We ran r2SCANh on Zn16Ti7SnO32 [C2/m] and found that its calculated electronic band gap is 2.94 eV.
We ran DFT-r2SCAN on GdTh5 intermetallic [Cmmm] and found that its average volume per atom is 32.1 Å3/atom.
We ran r2SCAN+U on Ba2CuAlF9 (barium copper aluminum fluoride) [P21] and found that its ΔHf is -3.61 eV per atom.
When AgCdAlTe3 [Cm] is calculated with r2SCAN+rVV10, the volumetric mass density is 5.50 g/cm³, the formation energy with respect to competing phases is 20 meV per atom and the cohesive energy per atom is 3.04 eV per atom.
We ran HSE06 with spin-orbit coupling where it matters, at 300 K on SrO3 (strontium oxide) [Aea2] and found that its HSE06 electron DOS mass is 1.19 m_e.
When FeRh4Ge2 [R-3m] is calculated with DFT-r2SCAN, the average volume per atom is 14.4 Å3/atom.
When a dilute Nb solute in HfTa5Mo6 intermetallic [Immm] is calculated with DFT-r2SCAN, the enthalpy of solution of Nb is -0.45 eV, the ΔH_sol(Nb) at saturation is -0.34 eV and the lattice volume change per dissolved niobium atom is -2.7 Å³.
When UMgPd6 intermetallic [P4/mmm] is calculated with DFT-r2SCAN, the average volume per atom is 16.4 Å3/atom.